Calculated properties

solid Zn(tmeda)(C3H9SSi)2 (C3H9SSi has SMILES C[Si](C)(C)[S-]), crystalline molecular solid, C2/c, 6 formula units per primitive unit cell, crystallographic disorder removed in the model / rev-vdW-DF2 / average length of the Zn–S bonds 2.270 Å / average length of the Zn–N bonds 2.183 Å / closest intermolecular S···H contact 2.84 Å / smallest intermolecular H–H separation 2.20 Å / closest intermolecular S···C contact 3.47 Å